Formula  System  Theory  Remark  Result
interstitial Ga near the interface of amorphous SiO2 on amorphous InGaZnO4 (model 2)  0.9 Å into the amorphous InGaZnO4 from interface 2, bonded to 5 O at charge +3, bonded to 3 O + 1 Si at charge +1  HSE06  one site in one model; one charge is only metastable; not converged with the cell's size; an unsure charge correction; its depth differs with its charge; this method missed its lab check  thermodynamic transition level ε(+3/+2) relative to the valence band maximum of amorphous InGaZnO4 4.79 eV; trap depth below the conduction band of amorphous InGaZnO4, +3/+2 transition -2.16 eV; thermodynamic transition level ε(+3/+2) relative to the valence band maximum of amorphous SiO2 5.52 eV; trap depth below the conduction band of amorphous SiO2, +3/+2 transition 1.95 eV
N_O point defect close to the interface of amorphous Al2O3 on amorphous InGaZnO4  0.6 Å into the amorphous InGaZnO4 from interface 2, at a site bonded to 1 Al + 1 Ga + 1 In  HSE06  one site in one model; a metastable level; the glass itself may hold the carrier; includes a wider rearrangement of the stack; not converged with the cell's size; an unsure charge correction; this method missed its lab check  thermodynamic transition level ε(+3/+2) relative to the valence band maximum of amorphous InGaZnO4 1.63 eV; trap depth below the conduction band of amorphous InGaZnO4, +3/+2 transition 1.00 eV; thermodynamic transition level ε(+3/+2) relative to the valence band maximum of amorphous Al2O3 1.50 eV; trap depth below the conduction band of amorphous Al2O3, +3/+2 transition 3.94 eV; thermodynamic transition level ε(+2/+1) relative to the valence band maximum of amorphous InGaZnO4 0.77 eV; trap depth below the conduction band of amorphous InGaZnO4, +2/+1 transition 1.85 eV